First-principles data

According to DFT (r2SCAN), Sn_Sb in GaSb (gallium(III) antimonide) (q = -1) has an on-site force constant of Sn (in any direction) of 10.1 eV/Å².